With ωB97X-D3(BJ), we obtain for gaseous PdH⁻ (singlet, anion of: palladium monohydride) a Pd-H internuclear distance of 1.554 Å.